First-principles data

compound; symmetry; case; method; remark; result; experiment
Cl2CrF4Rb2; I4/mmm; -; r2SCAN+U; -; "density 3.31 g/cm^3; formation energy with respect to competing phases 61 meV per atom"; -
lithium hydroselenide; Ama2; -; PBE; -; average volume per atom 18.7 A^3/atom; -
GeSnTh3; Cmmm; -; r²SCAN; -; computed band-gap energy 0.00 eV; -
BaPbMgF6; I4mm; -; r²SCAN; -; net magnetization 0.00 Bohr magnetons per atom; -
Ag3K3Sb2; R-3m; -; r²SCAN; -; net magnetization 0.00 Bohr magnetons per atom; -
HoLu(BO3)2; P-1; -; PBE; 4f levels left out; computed E_g^dir 5.30 eV; -
Ba2PbS5Sn2; P-1; -; r2SCAN+rVV10; -; average volume per atom 27.6 A^3/atom; -
ErS2; P2_1/c; -; PBEsol; -; density 6.83 g/cm^3; -
CuNb3Se6; P6_322; -; r2SCAN+rVV10; the magnetic order is undecided; "maximum local magnetic moment 0.27 Bohr magnetons; J_s 0.00 T; Fermi-level spin polarization magnitude 0.0 %; energy of the lowest non-ferromagnetic order relative to the ferromagnetic state -3 meV per magnetic atom"; -
TaV3C4; I4/mmm; -; r²SCAN; -; net magnetization 0.00 Bohr magnetons per atom; -
F3RbSn; Pmn2_1; -; rev-vdW-DF2; -; net magnetization 0.00 Bohr magnetons per atom; -
cobalt ferrite; P4_122; -; r2SCAN+U; -; net magnetization 0.43 Bohr magnetons per atom; CoFe2O4 (inverse spinel, Fd-3m): saturation moment per atom 0.529 μB (extrapolated to 0 K)
Mn4O7; P-1; -; r2SCAN+U; -; formation energy with respect to competing phases 35 meV per atom; -
Ni8O9; Cm; -; r2SCAN+U; the magnetic order is undecided; net magnetization 0.35 Bohr magnetons per atom; -
Ta2RhIrSn2; I-42d; -; r²SCAN; -; net magnetization 0.00 Bohr magnetons per atom; -
AgBF5O2P; P1; -; r²SCAN; -; net magnetization 0.00 Bohr magnetons per atom; -
kappa-AlCCo3; Pm-3m; spin-unpolarized; r²SCAN; -; bulk modulus 254 GPa; -
wolframite indium orthotantalate; P2/c; -; r²SCAN; -; "shear modulus 76 GPa; elastic modulus 202 GPa"; -
SnTe2Tl2; P1; -; r2SCAN+rVV10; -; net magnetization 0.00 Bohr magnetons per atom; -
KWF7; R3m; -; HSE06; -; "computed E_g^dir 6.55 eV; density 3.27 g/cm^3; formation energy with respect to competing phases 6 meV per atom"; -
Cl3GeNa; R-3; gap: G0W0, wavelength: 589, thickness: 500; r2SCAN+rVV10 with independent particles and G0W0's gap, at long wavelengths; -; "index of refraction n(λ → ∞) at the independent-particle level 1.76; long-wavelength birefringence in the independent-particle approximation 0.037"; -
Li2Mn3NiO8; R-3m; -; PBEsol+DMFT at 600 K; -; magnetic-ion share of the DOS at whichever edge of that gap has the smaller share 23 %; -
PrRhTe; I41md; -; r²SCAN; -; "density 8.41 g/cm^3; formation energy with respect to competing phases 53 meV per atom; DOS at E_F 0.40 per eV per atom"; -
Cl5OP; P1; -; r2SCAN+D4; -; computed band-gap energy 3.36 eV; -
Al2CoZn; P4_2/mnm; -; PBE; -; computed band-gap energy 0.00 eV; -
Ba3Cu2F4S2; I4/mmm; -; r²SCAN; -; ion-clamped dielectric constant (r²SCAN) 4.27; -
CoGa4LuZn; Cmmm; -; r²SCAN; -; "density 8.43 g/cm^3; formation energy with respect to competing phases 12 meV per atom; energy of cohesion 3.52 eV per atom; DOS at E_F 0.32 per eV per atom"; -
B2BaO6Si; P1; -; r²SCAN; -; bulk modulus 79 GPa; -
CLa4; P-31m; -; r²SCAN; -; average volume per atom 32.5 A^3/atom; -
BaGdNaO6W; F-43m; -; HSE06; -; computed band-gap energy 3.86 eV; -
La2TeI2; R-3m; -; rev-vdW-DF2; -; "density 5.73 g/cm^3; formation energy with respect to competing phases -1 meV per atom; DOS at E_F 0.56 per eV per atom"; -
CaSnSr; P-62m; -; HSE06; -; computed band-gap energy 0.31 eV; -